Simulation summary

With PBEsol, we obtain for LiTaO3 (space group R3c) (LiNbO3-type structure, in shear on (0001) along [1-100], other stresses relaxed) a true shear stress τ at γ = 15.8% of 8.06 GPa and a true shear stress τ at γ = 17.5% of 7.53 GPa.
Calculations on Pt (space group Fm-3m) (in shear on (111) along [-1-12], other stresses relaxed) with RPBE (remark: sensitive to the electronic smearing; past the first instability in r2SCAN) yield a true shear stress τ at γ = 21% of 3.99 GPa.